Computed values

formula & case & functional & remark & result \\
\hline
α-cristobalite SiO2(101) with 4.9 NH2 per nm² & band of the torsion of CH3 bonded to N (one mode per cell) at the reacting site after the step N-H* + Hf(NEtMe)4 → N-Hf(NEtMe)3* + HNEtMe, 1.6 nm² cell & PBEsol & such values missed their lab check in r2SCAN+rVV10; one of several forms of this termination; the product may have lower forms & ν̃_harm 284 cm^-1 \\
(2×1)-reconstructed Si(100) surface with each dimer atom capped by a single H & gain peak (mostly the Si-H stretch of SiH bonded to three Si) in the infrared difference spectrum (after less before, reacting groups only, field normal to the surface, 20 cm-1 line width) of the step Si-H* + MoO2Cl2 → Si-MoO2Cl* + HCl, 1.2 nm² cell & r2SCAN+rVV10 & the product may have lower forms & ν̃_harm 2186 cm^-1 \\
hydroxylated monoclinic HfO2(-111), with 2.3 terminal OH and 2.3 bridging OH per nm² & band of the bend of OH bonded to two Hf (the higher in wavenumber of 2 such; 3 modes per cell), 1.3 nm² cell & r2SCAN+rVV10 & such values missed their lab check in r2SCAN+rVV10 & intensity-weighted average harmonic wavenumber 1088 cm^-1; harmonic frequency with H replaced by D 789 cm^-1 \\